Calculated properties

| Compound | Symmetry | Case | Theory | Remark | Result |
|---|---|---|---|---|---|
| Ca4PdAg(110) slab | P4/mcc, no. 124 | 10.4 Å film | HSE06 | - | E_vac − EF 2.79 eV |
| HfNi3Ge2 | P63/mmc | (10-10) surface, 10.5 Å film | r²SCAN | - | density of states N(E) averaged over approximately EF ± 0.2 eV 0.563 states/eV per atom |
| MgAu2F8 | C2/m | - | r2SCAN+rVV10 | - | computed direct gap Eg,dir 2.157 eV |
| Fe6GaGe | P-6m2 | neutral Fe vacancy (site 2 of 2), 24-atom cell, from the pure elements | r²SCAN | doubtful: it includes the strain energy of another functional's geometry | E_f 1.00 eV |
| tetrataenite (NiFe) | - | (110) surface plane, 7.0 Å film | PBEsol | - | surface energy per unit area 2.79 J/m2 |
| Cd2Si2PAs3 | C2, no. 5 | substitutional Se impurity at the P site (Se_P), 1 in 4 | HSE06 | - | computed max. energy gap near EF 1.278 eV; computed highest occupied to lowest unoccupied eigenvalue gap 0.000 eV |
| Ni2GaGe2 | Pmmn, no. 59 | - | SevenNet-0 (machine-learned potential) | - | cell volume per atom 14.5 A^3/atom |
| Cd4OF6 | P42/nmc | Cl substituting for F (site 1 of 2), 1 in 24 | HSE06 | - | lattice parameter along the a axis 7.599 Å; lattice parameter c 5.495 Å; avg. dopant–NN distance (4 neighbors) 2.529 Å; relative change in mean atomic volume 2.535 % |